DFT results

CC(O)CHCO/Rh(211) by rev-vdW-DF2 (remark: this method missed its lab check) -> formation energy (against CH4(g), H2O(g) and H2(g)) 4.82 eV
atomic O adsorbed on Si-terminated ZrSi2(021) (axes c < a < b) by RPBE//rev-vdW-DF2 (remark: the same calculation in rev-vdW-DF2 missed its lab check) -> formation energy (against H2O(g) and H2(g)) -1.07 eV
MoH2 on Si-terminated tetragonal MoSi2(112) by rev-vdW-DF2 (remark: this method missed its lab check) -> formation energy (against Mo(s) and H2(g)) -0.17 eV
Mo(cyclo[CCHCHCHCH])(CO)2(NO)/Mo(111) by RPBE//rev-vdW-DF2 (remark: the same calculation in rev-vdW-DF2 missed its lab check) -> formation energy (against Mo(s), CH4(g), H2O(g), NH3(g) and H2(g)) 10.58 eV
single N2 molecule in an interstitial position in amorphous 1:2 Ga-Zn oxide, site next to a void, relaxing at q = 0 to an N2 molecule with no N–metal bonds, Fermi level at the CBM, referenced to gas-phase N2 by DD-PBE0 (remark: a learned potential made the glass; not checked against measurements; without dispersion; one site in one model) -> formation energy (charge 0) 0.49 eV
Ir(CH3C(O)CC(CH3)O)(CO)2(ads) on Ir(211) by rev-vdW-DF2 (remark: this method missed its lab check; some starts fell apart, so it may be short-lived) -> formation energy (against Ir(s), CH4(g), H2O(g) and H2(g)) 5.69 eV
CH2NH2 adsorbed on N/Ti-terminated TiN(100) by optB88-vdW//rev-vdW-DF2 (remark: the same calculation in rev-vdW-DF2 missed its lab check) -> formation energy (against CH4(g), NH3(g) and H2(g)) 0.75 eV
near-interface O vacancy in Al2O3/GaN(0001), 1.1 Å into the amorphous Al2O3 from interface 1, the Ga face, (0001), of GaN against Al2O3, at a site bonded to 2 Al + 1 Ga, Fermi level at the VBM of GaN, against O2 molecules by HSE06 (remark: one site in one model; not checked against measurements) -> formation energy (charge 0) 5.74 eV
chlorine incorporated in place of oxygen in an amorphous In-Zn-O network (In-to-Zn ratio of 2 to 1), fourfold oxygen site, In–O bonds of 2.05, 2.10, 2.20 and 2.34 Å before substitution, εF at the CBM, ½Cl2 and ½O2 as references by HSE06 (relaxed in HSE06) (remark: a learned potential made the glass; not checked against measurements; one site in one model; includes a lasting rearrangement of the glass) -> formation energy (charge +1) 0.90 eV, formation energy (charge -1) 4.05 eV
an interstitial O2 molecule in amorphous In-Zn oxide (In:Zn = 1:5), at a site beside a void where it rests at charge 0 as a triplet O2 molecule, with O bonded to In at 2.62 Å, and O bonded to Zn at 2.44 Å, Fermi level at the conduction band minimum, against O2 gas by HSE06 (relaxed in HSE06) (remark: a learned potential made the glass; not checked against measurements, and a related check on crystals missed; without dispersion; one site in one model; includes a lasting rearrangement of the glass) -> formation energy (charge -1) -0.47 eV, formation energy (charge -2) -1.02 eV
SiClI adsorbed on Si-terminated IrSi(011) (axes b < a < c) by r2SCAN+rVV10//rev-vdW-DF2 (remark: the same calculation in rev-vdW-DF2 missed its lab check) -> formation energy (against HCl(g), SiH4(g), HI(g) and H2(g)) -3.63 eV
surface-bound CNH on aluminum-terminated RuAl(100) by r2SCAN+rVV10//rev-vdW-DF2 (remark: the same calculation in rev-vdW-DF2 missed its lab check) -> formation energy (against CH4(g), NH3(g) and H2(g)) 2.48 eV
cyclo[CH2CH2CH2CH2CH2CH] adsorbed on Si-terminated C49-TiSi2(021) (axes a < c < b) by rev-vdW-DF2 (remark: this method missed its lab check) -> formation energy (against CH4(g) and H2(g)) 3.38 eV
VN (P-6m2), neutral N vacancy by optB86b-vdW on r2SCAN geometries (remark: not checked against measurements) -> formation energy (against N2) 3.90 eV
interstitial fluorine in amorphous indium gallium zinc oxide (In:Ga:Zn = 2:3:1), fluoride site in the -1 state, F–cation distances 1.90 Å (Ga), 2.32 Å (In), 2.39 Å (In), EF at the CB edge, vs. ½F2 by HSE06 (remark: a learned potential made the glass; not checked against measurements; one site in one model) -> formation energy (charge -1) -2.69 eV
interstitial Cl in non-crystalline Ga2O3, where the charge -1 state is a chloride ion with Cl bound to one Ga at 2.38 Å and another at 2.54 Å, Fermi energy at the conduction band edge, relative to half a Cl2 molecule by r²SCAN (remark: a learned potential made the glass; not checked against measurements; one site in one model) -> formation energy (charge -1) -1.43 eV
SiF2N(CH3)2 adsorbed on Ni/Si-terminated NiSi(111) by optB88-vdW//rev-vdW-DF2 (remark: the same calculation in rev-vdW-DF2 missed its lab check) -> formation energy (against CH4(g), NH3(g), SiH4(g), HF(g) and H2(g)) -2.92 eV
hydrogen interstitial near the heterointerface of an amorphous HfO2 film on amorphous Al2O3, site in a-Al2O3 at 1.9 Å from interface no. 2, bound to 1 O in the +1 state and to 2 Hf in the -1 state, Fermi energy at the a-HfO2 valence band edge, vs. H2 molecules by r²SCAN (remark: one site in one model; its depth differs with its charge; not checked against measurements) -> formation energy (charge -1) 3.35 eV
O vacancy in the vicinity of the a-InGaZnO4/a-Al2O3 interface, d = 2.5 Å from interface 2 into a-InGaZnO4, first shell 1 Ga / 2 In / 1 Zn, EF = EV (a-InGaZnO4), μ ref. O2 molecule by HSE06 (remark: one site in one model; not converged with the cell's size; not checked against measurements) -> formation energy (charge 0) 3.49 eV
B2* on Al-terminated θ-CuAl2(001) by optB88-vdW//rev-vdW-DF2 (remark: the same calculation in rev-vdW-DF2 missed its lab check) -> formation energy (against BH3(g) and H2(g)) -0.83 eV
one added water molecule (whole or as two hydroxyls) in amorphous Ga-Zn oxide (Ga:Zn = 1:5), at a site beside a void where it rests at charge 0 as two hydroxyls, with O bonded to Zn at 2.02 Å, Zn at 2.03 Å, Zn at 2.22 Å, and O bonded to Zn at 1.99 Å, Zn at 2.03 Å, Zn at 2.08 Å, Fermi level at the conduction band minimum, against water vapour by HISS (remark: a learned potential made the glass; not checked against measurements, and a related check on crystals missed; without dispersion; one site in one model; includes a lasting rearrangement of the glass) -> formation energy (charge 0) -1.56 eV
surface-bound CNH2 on aluminum-terminated Al3Ti(110) by rev-vdW-DF2 (remark: this method missed its lab check) -> formation energy (against CH4(g), NH3(g) and H2(g)) 1.65 eV
CH3C adsorbed on the Mo/N-terminated (001) surface of β-Mo2N by optB88-vdW//rev-vdW-DF2 (remark: the same calculation in rev-vdW-DF2 missed its lab check) -> formation energy (against CH4(g) and H2(g)) 1.00 eV
nitrogen incorporated in place of oxygen in a low-density amorphous InGaZnO4 network (mass density 5.53 g/cm³), for EF at the conduction band minimum and ½N2 and ½O2 reservoirs, at the oxygen site formerly bound to gallium at 1.81 and 1.90 Å and indium at 2.14 Å by r²SCAN (remark: a learned potential made the glass; not checked against measurements, and a related check on crystals missed; a single hole may be bound too weakly; one site in one model) -> formation energy (charge 0) 4.51 eV